Computed values

| Formula | Symmetry | Case | Method | Remark | Result |
|---|---|---|---|---|---|
| Sn3GeSi2N8 | C2 | indium at the silicon position (InSi), 1 in every 4 substituted | r²SCAN+D3(BJ) | doubtful: the moment doesn't fit the electron count, so bands are partly filled on this k-mesh | total spin magnetic moment of the cell 0.546 Bohr magnetons; largest local magnetic moment (spin contribution) 0.152 Bohr magnetons |
| HfSiC2 | R3m | yttrium at the hafnium position (YHf), (0001) biaxial strain ε_∥ = +2.25% (ordered-cell indexing), 1 of 7 sublattice sites | GGA-PBE | doubtful | total spin magnetic moment of the cell 0.999 Bohr magnetons |
| ZrGeO4 | I41/a | neutral Zr vacancy, 24-atom cell | GGA-PBEsol | doubtful: the moment doesn't fit the electron count, so bands are partly filled on this k-mesh | total spin magnetic moment of the cell 2.817 Bohr magnetons; largest local magnetic moment (spin contribution) 0.612 Bohr magnetons |
| ZnMg5O6 | Cm | neutral magnesium-site vacancy (VMg) (site 4 of 5), 36-atom host supercell | rev-vdW-DF2+U | - | total spin magnetic moment of the cell 2 Bohr magnetons; largest local magnetic moment (spin contribution) 0.183 Bohr magnetons |
| caesium bromide (CsBr) | I4/mmm | tellurium at the bromine position (TeBr), (001)-oriented, in-plane biaxial strain of -1.5%, 1 of 16 sites doped | PW91 | - | total spin magnetic moment of the cell 1 Bohr magnetons; largest local magnetic moment (spin contribution) 0.421 Bohr magnetons |
| lead zirconate titanate 50/50 (Pb2ZrTiO6) | Amm2 | nitrogen at the oxygen position (NO) (next to 2 Zr), N doping level: 16.7% | r²SCAN | - | total spin magnetic moment of the cell 0.982 Bohr magnetons; largest local magnetic moment (spin contribution) 0.550 Bohr magnetons |
| ZrHf2Se6 | C2/m | neutral hafnium-site vacancy (VHf), 27-atom host supercell | r²SCAN+D3(BJ) | doubtful: the moment doesn't fit the electron count, so bands are partly filled on this k-mesh | total spin magnetic moment of the cell 1.778 Bohr magnetons; largest local magnetic moment (spin contribution) 0.246 Bohr magnetons |
| ZnTlGaO4 | R3m | neutral Tl vacancy, 28-atom cell | GGA-PBEsol | - | total spin magnetic moment of the cell 3.001 Bohr magnetons; largest local magnetic moment (spin contribution) 0.403 Bohr magnetons |
| Mg2GeHfO6 | R3 | gallium at the hafnium position (GaHf), 1 in every 4 substituted | GGA-PBEsol | - | total spin magnetic moment of the cell 1 Bohr magnetons; largest local magnetic moment (spin contribution) 0.083 Bohr magnetons |
| cobalt triantimonide (CoSb3) | Im-3 | neutral antimony-site vacancy (VSb), 32-atom host supercell | GGA-PBE | - | total spin magnetic moment of the cell 1 Bohr magnetons; largest local magnetic moment (spin contribution) 0.428 Bohr magnetons |
| MoSSe | P-6m2 | neutral Mo-on-Se antisite, 24-atom cell | r²SCAN+rVV10 | doubtful: the moment doesn't fit the electron count, so bands are partly filled on this k-mesh | total spin magnetic moment of the cell 1.873 Bohr magnetons; largest local magnetic moment (spin contribution) 1.886 Bohr magnetons |
| TiSiC2 | P3m1 | neutral carbon-site vacancy (VC) (site 6 of 8), 48-atom host supercell | GGA-PBE | doubtful: the moment doesn't fit the electron count, so bands are partly filled on this k-mesh | total spin magnetic moment of the cell 1.034 Bohr magnetons; largest local magnetic moment (spin contribution) 0.117 Bohr magnetons |
| Ge3Si3N8 | P-6 | carbon at the nitrogen position (CN) (next to 1 Ge and 2 Si), 1 in every 24 substituted | GGA-PBE | - | total spin magnetic moment of the cell 1 Bohr magnetons; largest local magnetic moment (spin contribution) 0.394 Bohr magnetons |
| In2Zn3Te6 | P3m1 | cadmium at the indium position (CdIn) (4-fold site), 1 in every 6 substituted | rVV10 | doubtful: the moment doesn't fit the electron count, so bands are partly filled on this k-mesh | total spin magnetic moment of the cell 0.554 Bohr magnetons; largest local magnetic moment (spin contribution) 0.046 Bohr magnetons |
| Zn4S3Se | Pm | indium at the zinc position (InZn) (site 1 of 4), In doping level: 6.25% | GGA-PBEsol | - | total spin magnetic moment of the cell 0.925 Bohr magnetons; largest local magnetic moment (spin contribution) 0.239 Bohr magnetons |
| SnSi2O6 | C2/c | neutral Sn vacancy, 36-atom cell | LAK | - | total spin magnetic moment of the cell 4 Bohr magnetons; largest local magnetic moment (spin contribution) 0.885 Bohr magnetons |
| AlInO3 | R3c | neutral indium-site vacancy (VIn), 40-atom host supercell | GGA-PBEsol | - | total spin magnetic moment of the cell 2.999 Bohr magnetons; largest local magnetic moment (spin contribution) 0.393 Bohr magnetons |
| GaAlAs2 | P3m1 | neutral Al vacancy (site 2 of 3), 48-atom cell | GGA-PBEsol | doubtful: the moment doesn't fit the electron count, so bands are partly filled on this k-mesh | total spin magnetic moment of the cell 0.772 Bohr magnetons; largest local magnetic moment (spin contribution) 0.104 Bohr magnetons |
| Rb3Cr2Cl9 | P63/mmc | neutral Cr interstitial, 28-atom cell | LDA | - | total spin magnetic moment of the cell 18 Bohr magnetons; largest local magnetic moment (spin contribution) 4.139 Bohr magnetons |
| beta-InSe | P63/mmc | neutral In-on-Se antisite, 32-atom cell | PBE+D3(BJ) | doubtful | total spin magnetic moment of the cell 0.343 Bohr magnetons; largest local magnetic moment (spin contribution) 0.044 Bohr magnetons |
| tetragonal MoZnSr2O6 | - | neutral strontium-site vacancy (VSr), 30-atom host supercell | r²SCAN+D3(BJ)-ATM | - | total spin magnetic moment of the cell 2 Bohr magnetons; largest local magnetic moment (spin contribution) 0.378 Bohr magnetons |
| TiHfS4 | - | neutral titanium-site vacancy (VTi) in a sheet, 36-atom host supercell | optB86b-vdW | - | total spin magnetic moment of the cell 1.991 Bohr magnetons; largest local magnetic moment (spin contribution) 0.256 Bohr magnetons |
| GaInCu2O4 | P-3m1 | lead at the indium position (PbIn), 1 in every 4 substituted | GGA-PBE | doubtful | total spin magnetic moment of the cell 0.065 Bohr magnetons; largest local magnetic moment (spin contribution) 0.023 Bohr magnetons |
| GeSi2N4 | R3m | carbon at the nitrogen position (CN) (site 3 of 4), 1 in every 16 substituted | PBE+D3 | doubtful | total spin magnetic moment of the cell 0.373 Bohr magnetons; largest local magnetic moment (spin contribution) 0.118 Bohr magnetons |
| In4PAsSb2 | Pmm2 | neutral antimony-site vacancy (VSb) (site 2 of 2), 32-atom host supercell | LDA | doubtful | total spin magnetic moment of the cell 0.000 Bohr magnetons; largest local magnetic moment (spin contribution) 0.000 Bohr magnetons |
| Al3PAs2 | P3m1 | Te substituting for P, under +1.2% of biaxial strain in the (0001) plane ({111} on the underlying cubic axes), 1 in 4 | LDA | doubtful | total spin magnetic moment of the cell 0.077 Bohr magnetons; largest local magnetic moment (spin contribution) 0.002 Bohr magnetons |
| germanium(IV) nitride (Ge3N4) | I-43d | bismuth at the germanium position (BiGe), Bi doping level: 16.7% | HSE06 | doubtful | total spin magnetic moment of the cell 0.021 Bohr magnetons; largest local magnetic moment (spin contribution) 0.006 Bohr magnetons |
| Ga2In3P3As2 | Cm | neutral indium-site vacancy (VIn) (next to 4 P), 30-atom host supercell | HSE06 | - | total spin magnetic moment of the cell 1 Bohr magnetons; largest local magnetic moment (spin contribution) 0.285 Bohr magnetons |
| Co3O4 | I41/amd | neutral Co vacancy (6-fold site), 28-atom cell | GGA-PBE | doubtful: the moment doesn't fit the electron count, so bands are partly filled on this k-mesh | total spin magnetic moment of the cell 12.62 Bohr magnetons; largest local magnetic moment (spin contribution) 2.379 Bohr magnetons |
| SnGeO4 | Cmmm | neutral germanium-site vacancy (VGe), 24-atom host supercell | r²SCAN+D3(BJ)-ATM | - | total spin magnetic moment of the cell 4 Bohr magnetons; largest local magnetic moment (spin contribution) 0.521 Bohr magnetons |
| Zn2CdTe3 | P3m1 | neutral zinc-site vacancy (VZn) (site 2 of 2), 24-atom host supercell | PBEsol+D3(BJ) | - | total spin magnetic moment of the cell 0.001 Bohr magnetons; largest local magnetic moment (spin contribution) 0.000 Bohr magnetons |
| TaFeSb | I-4m2 | neutral Ta-on-Fe antisite, under -0.5% of biaxial strain in the (001) plane (on the ordered crystal's own axes), 24-atom cell | TPSS | doubtful: the moment doesn't fit the electron count, so bands are partly filled on this k-mesh | total spin magnetic moment of the cell 1.222 Bohr magnetons; largest local magnetic moment (spin contribution) 0.290 Bohr magnetons |